First-principles data

Within HSE06 on r2SCAN+rVV10 geometries, a free-standing (101) slab of polar orthorhombic (Pca21) Hf0.5Zr0.5O2 with 8 cation layers (+1.5% in-plane biaxial strain, no adsorbates, polar axis along [001], Hf and Zr on alternating planes) (remark: not checked against measurements; it may have no barrier to the lower form; only metastable) is found to have a vacuum-level shift on going from the negatively to the positively polarised face of -1.74 eV.
Within r2SCAN+rVV10, a free-standing (101) film of 8 cation layers cut from polar orthorhombic (Pca21) HfO2 (polar axis c, at -3% biaxial strain, with 1 × (OH⁻ added on the positive face and H⁺ added on the negative face) per 34 Å² cell) (remark: not checked against measurements; sensitive to the arrangement of H) is found to have a vacuum-level shift on going from the negatively to the positively polarised face of 0.08 eV.
Within HSE06 on r2SCAN+rVV10 geometries, a free-standing (011) slab of polar orthorhombic (Pca21) ZrO2 with 8 cation layers (polar direction c, 38 Å² surface cell with 2 F⁻ attached to the positive face and 2 O exchanged for F on the negative face) (remark: not checked against measurements; it may have no barrier to the lower form; only metastable) is found to have a vacuum-level shift on going from the negatively to the positively polarised face of 0.36 eV.